AlH2(N(CH3)3) adsorbate on the Al-terminated (10-11) surface of Ni2Al3 | rev-vdW-DF2 | net charge of the adsorbed species by Bader analysis -0.71 e | work-function difference between the surface with and without the adsorbate, one adsorbate per 1.21 nm² -1.18 eV | highest harmonic vibrational frequency of the adsorbate 3046 1/cm
Si2H6 adsorbed on aminated monoclinic HfO2(001), with 3.8 bridging NH2 and 3.8 bridging OH per nm², molecular adsorbate, areal density 0.95 nm⁻² | r2SCAN+rVV10 (remark: the surface is metastable, as it has a lower form; some Bader basins are ill defined) | net charge of the adsorbed species by Bader partitioning 0.01 e
cyclo[CH2CH2CH2CHCHCH](ads) on Ti5Si3(0001), Si/Ti-terminated | rev-vdW-DF2 (remark: the program warned about an electronic state) | net charge of the adsorbed species by Bader analysis -0.59 e | work-function difference between the surface with and without the adsorbate, one adsorbate per 1.44 nm² -0.64 eV | highest harmonic vibrational frequency of the adsorbate 3074 1/cm
Rh(acac)(CO)2 adsorbed on Rh(211) precovered with 1.7 acac per nm², 1.78 nm² cell, acac: acetylacetonate | rev-vdW-DF2 | net charge of the adsorbed species by Bader analysis -0.28 e | adsorbate-induced work function change -0.12 eV | highest harmonic vibrational frequency of the adsorbate 3102 1/cm
Al(CH3)2 on CH3CH(CH3)O-covered, Al-terminated Al3Ti(110) (CH3CH(CH3)O coverage 3.6 nm⁻²), surface cell area 1.4 nm² | rev-vdW-DF2 (remark: the layer rearranges into a higher form than its reference, and a lower one may exist; an adsorbed state may be short-lived) | net charge of the adsorbed species by Bader analysis 0.28 e | adsorbate-induced work function change 0.30 eV | highest harmonic vibrational frequency of the adsorbate 3003 1/cm
AlH(CH3) adsorbed on Al/Ir-terminated IrAl(110) precovered with 3.9 Al per nm², 1.02 nm² cell | rev-vdW-DF2 (remark: an adsorbed state may be short-lived) | net charge of the adsorbed species by Bader analysis 0.48 e | adsorbate-induced work function change 0.15 eV | highest harmonic vibrational frequency of the adsorbate 3004 1/cm
SiH2I2* on Co/Si-terminated CoSi(100) precovered with 4.3 PF3/nm², surface cell area 1.17 nm² | rev-vdW-DF2 | net charge of the adsorbed species by Bader analysis 0.23 e | adsorbate-induced work function change -0.54 eV | highest harmonic vibrational frequency of the adsorbate 2259 1/cm
Ru(acac)2 adsorbed on Al-terminated RuAl(100) precovered with 7.4 Al per nm², 1.61 nm² cell, acac: acetylacetonate | rev-vdW-DF2 | net charge of the adsorbed species by Bader analysis -6.39 e | adsorbate-induced work function change -0.40 eV | highest harmonic vibrational frequency of the adsorbate 3058 1/cm
Mo(CH2CHCH2)Cp(CO)2 adsorbed on Mo(110) precovered with 9.1 NH per nm², surface cell area 1.75 nm² | rev-vdW-DF2 (remark: the layer has a lower arrangement that the search missed) | net charge of the adsorbed species by Bader analysis -2.74 e | adsorbate-induced work function change -0.08 eV | highest harmonic vibrational frequency of the adsorbate 3161 1/cm
N2* on Ru(0001) with C5H5 preadsorbed at 1.9 nm⁻², surface cell area 1.59 nm² | rev-vdW-DF2 | net charge of the adsorbed species by Bader analysis -0.35 e | adsorbate-induced work function change 0.16 eV | highest harmonic vibrational frequency of the adsorbate 2047 1/cm
Al(CH3)2Cl on N(CH3)2-covered, Al-terminated Al3Ta(110) (N(CH3)2 coverage 3.6 nm⁻²), surface cell area 1.4 nm² | rev-vdW-DF2 | net charge of the adsorbed species by Bader analysis -0.98 e | adsorbate-induced work function change 0.22 eV | highest harmonic vibrational frequency of the adsorbate 3041 1/cm
MeOH adsorbed on bare GaSb(110), coverage 0.63 per nm², intact | r2SCAN+rVV10 | net charge of the adsorbed species by Bader partitioning 0.00 e | adsorbate-induced shift of the vacuum level -0.41 eV
adsorbed SiCl4 on Si-terminated CoSi2(111) carrying 5.4 pre-adsorbed Co per nm², surface cell area 1.12 nm² | rev-vdW-DF2 | net charge of the adsorbed species by Bader analysis -0.10 e | adsorbate-induced work function change -0.75 eV | highest harmonic vibrational frequency of the adsorbate 576 1/cm
Si2H6* on Ni/Si-terminated NiSi(111) precovered with 2.6 PF3/nm², surface cell area 1.16 nm² | rev-vdW-DF2 | net charge of the adsorbed species by Bader analysis 0.05 e | adsorbate-induced work function change -0.22 eV | highest harmonic vibrational frequency of the adsorbate 2181 1/cm
Mo(CO)6 adsorbed on a freestanding MoS2 monolayer with one S vacancy per 16 top-layer S sites, molecular adsorbate, areal density 0.72 nm⁻² | r2SCAN+rVV10 (remark: at best metastable, as a reacted form is lower in r2SCAN+rVV10) | net charge of the adsorbed species by Bader partitioning -0.04 e | adsorbate-induced shift of the vacuum level -0.03 eV
WF6 on Si-terminated tetragonal WSi2(112) with 4.8 preadsorbed I atoms per nm², surface cell area 1.24 nm² | rev-vdW-DF2 | net charge of the adsorbed species by Bader analysis -0.16 e | adsorbate-induced work function change 0.34 eV | highest harmonic vibrational frequency of the adsorbate 694 1/cm
cyclo[C(CH2)CHCHCHCH] coadsorbed with 3.7 preadsorbed O atoms per nm² on Ir(211), surface cell area 1.09 nm² | rev-vdW-DF2 | net charge of the adsorbed species by Bader analysis -0.02 e | adsorbate-induced work function change -1.01 eV | highest harmonic vibrational frequency of the adsorbate 3129 1/cm
AlH3(N(CH3)3) adsorbed on Al/Rh-terminated RhAl(110) precovered with 3.0 CH2CHCH2 per nm², 1.01 nm² cell | rev-vdW-DF2 | net charge of the adsorbed species by Bader analysis 0.48 e | adsorbate-induced work function change -1.43 eV | highest harmonic vibrational frequency of the adsorbate 3068 1/cm
adsorbed CH2NCH2 on Si-terminated NiSi2(111) carrying 7.8 pre-adsorbed O per nm², surface cell area 1.15 nm² | rev-vdW-DF2 (remark: the surface itself rearranges; the layer rearranges into a lower form than its reference; an adsorbed state may be short-lived; the layer has a lower arrangement that the search missed; the search may have missed a lower arrangement of the layer; may include a further rebuilding of the surface) | net charge of the adsorbed species by Bader analysis -1.58 e | adsorbate-induced work function change -0.41 eV | highest harmonic vibrational frequency of the adsorbate 3034 1/cm
Ni(tmeda)Cl2 adsorbed on Al/Ni-terminated NiAl(110) precovered with 3.0 CH3CH(CH2)CH3 per nm², 1.64 nm² cell, tmeda: tetramethylethylenediamine | rev-vdW-DF2 | net charge of the adsorbed species by Bader analysis -0.60 e | adsorbate-induced work function change -1.18 eV | highest harmonic vibrational frequency of the adsorbate 3067 1/cm
OH adsorbed on Al/Cu-terminated η2-CuAl(001) (axes b < c < a) | rev-vdW-DF2 | net charge of the adsorbed species by Bader analysis -0.93 e | work-function difference between the surface with and without the adsorbate, one adsorbate per 1.23 nm² -0.15 eV | highest harmonic vibrational frequency of the adsorbate 3598 1/cm
SiH2I adsorbed on Si-terminated C54-TiSi2(111) precovered with 3.9 (Cp) per nm², surface cell area 1.82 nm² | rev-vdW-DF2 (remark: the layer has a lower arrangement that the search missed) | net charge of the adsorbed species by Bader analysis -0.22 e | adsorbate-induced work function change 0.11 eV | highest harmonic vibrational frequency of the adsorbate 2230 1/cm
H2 on the Si-terminated IrSi(011) surface (axes b < a < c) with a precoverage of 12.7 H per nm², surface cell area 1.57 nm² | rev-vdW-DF2 | net charge of the adsorbed species by Bader analysis -0.01 e | adsorbate-induced work function change -0.01 eV | highest harmonic vibrational frequency of the adsorbate 4261 1/cm
adsorbed TaBr5 on Si-terminated TaSi2(10-12) carrying 17.7 pre-adsorbed Ta per nm², surface cell area 1.53 nm² | rev-vdW-DF2 (remark: the surface itself rearranges; an adsorbed state may be short-lived; it may split as it lands; the layer has a lower arrangement that the search missed) | net charge of the adsorbed species by Bader analysis -1.57 e | adsorbate-induced work function change 0.66 eV | highest harmonic vibrational frequency of the adsorbate 200 1/cm
CO on p(2×2)-O/Pt(111), 0.25 ML O in fcc hollows, molecular adsorbate, areal density 0.94 nm⁻² | r2SCAN+rVV10 (remark: at best metastable, as a reacted form is lower in r2SCAN+rVV10; a bond of the surface opens) | net charge of the adsorbed species by Bader partitioning 0.66 e | work function shift upon adsorption 0.48 eV
SiH3(NMe2) adsorbed on bare GaP(110), coverage 0.80 per nm², intact | r2SCAN+rVV10 | net charge of the adsorbed species by Bader partitioning 0.08 e | adsorbate-induced shift of the vacuum level -0.90 eV
GaMe3 adsorbed on GaN(0001), with three F for every four top Ga atoms, molecular adsorbate, areal density 0.95 nm⁻² | r2SCAN+rVV10 (remark: the slab has an unscreened polarization field; at best metastable, as a reacted form is lower in r2SCAN+rVV10; a bond of the surface opens) | net charge of the adsorbed species by Bader partitioning 0.63 e | adsorbate-induced shift of the vacuum level -0.73 eV
hfac adsorbed on Al/Cu-terminated θ-CuAl2(101), hfac: hexafluoroacetylacetonate | rev-vdW-DF2 (remark: the surface itself rearranges) | net charge of the adsorbed species by Bader analysis -2.64 e | work-function difference between the surface with and without the adsorbate, one adsorbate per 1.88 nm² 0.18 eV | highest harmonic vibrational frequency of the adsorbate 3034 1/cm
MgCp2 adsorbed on amorphous SiO2 with 4.1 OH per nm², molecular adsorbate, areal density 0.69 nm⁻² | r2SCAN+rVV10 (remark: partly dissociated, with a bond stretched by over 18%; one small patch, and a learned potential made the glass; the surface is metastable, as it has a lower form) | net charge of the adsorbed species by Bader partitioning 0.20 e | adsorbate-induced shift of the vacuum level 0.22 eV
SiH4 adsorbed on Si-terminated MnP-type RhSi(011) (axes b < a < c) precovered with 4.4 PF3 per nm², surface cell area 1.58 nm² | rev-vdW-DF2 (remark: an adsorbed state may be short-lived; it may split as it lands) | net charge of the adsorbed species by Bader analysis 0.03 e | adsorbate-induced work function change -0.02 eV | highest harmonic vibrational frequency of the adsorbate 2186 1/cm
SiH2I2 on the Si-terminated PtSi(011) surface (axes b < a < c) with a precoverage of 17.7 Pt per nm², surface cell area 1.58 nm² | rev-vdW-DF2 (remark: an adsorbed state may be short-lived; it may split as it lands) | net charge of the adsorbed species by Bader analysis 0.38 e | adsorbate-induced work function change -0.66 eV | highest harmonic vibrational frequency of the adsorbate 2149 1/cm
NH2 on clean Si(111)-(2×2) with adatoms and rest atoms, molecular adsorbate, areal density 0.65 nm⁻² | r2SCAN+rVV10 (remark: the gap nearly closes, so it's sensitive to the cell and method; some Bader basins are ill defined) | net charge of the adsorbed species by Bader partitioning -0.78 e